Calculated properties

Within r2SCAN+rVV10, the reaction N-SiF3* + NH3 → N-SiF2(NH2)* + HF (co-reactant's ligand exchange; following N-H* + SiF4 → N-SiF3* + HF; the grafted Si is bonded to one NH of the surface) on NH2/NH-terminated β-Si3N4(0001) (6.0 and 6.0 nm⁻², respectively) (periodic cell with a 1.50 nm² cross section) is found to have a ZPE correction to the activation energy relative to the adsorbed state of -0.14 eV, a ZPE correction to the TS energy (relative to separated reactants) of 0.04 eV, a ΔE_ZPE for reactant adsorption before reaction of 0.17 eV and a reaction zero-point energy change ΔZPE (infinitely separated reactants to infinitely separated products) of -0.04 eV.

Within rev-vdW-DF2, an ordered monolayer of the phosphonic acid C4H11O3P (R-PO(OH)2 → RPO3* + H2, R = butyl) on bare Ta(110) (remark: not checked against measurements; a small difference, which magnifies errors) is found to have a differential reaction energy per molecule from 3.72 to 4.35 molecules/nm² (negative = favorable) of -2.6 eV and a differential reaction energy per molecule from 4.35 to 5.21 molecules/nm² (negative = favorable) of -2.2 eV.

Within HSE06, interstitial O atom in the vicinity of the a-HfO2/a-SiO2 interface (6.0 Å from interface 1 in a-HfO2, bonded to 2 O for q = +2 and to 3 Hf for q = -2, EF at the VBM of a-HfO2, relative to O2 molecules) (remark: one site in one model; includes a wider rearrangement of the stack; the defect moves or rebonds away from this site; not converged with the cell's size; its depth differs with its charge; not checked against measurements) is found to have a ΔEf, charge state -1 of 2.68 eV and a ΔEf, charge state -2 of 3.86 eV.

Within HSE06-D3(BJ)//r2SCAN+rVV10, the reaction O-H* + O-Ti(OiPr)3* → (O)2Ti(OiPr)2* + iPrOH (later ligand exchange; following O-H* + Ti(OiPr)4 → O-Ti(OiPr)3* + iPrOH; the grafted Ti is bonded to two O of the surface) on hydroxylated monoclinic HfO2(-111), with 2.3 terminal OH and 2.3 bridging OH per nm² (1.31 nm² cell) (remark: r2SCAN+rVV10 missed its lab check on barriers; a higher saddle may lie on the way; a lower path may exist) is found to have an activation energy of 1.43 eV, a reverse activation barrier measured from the adsorbed final state of 0.01 eV and an overall activation energy, largest rise from any state to a later one, with desorption included of 2.87 eV.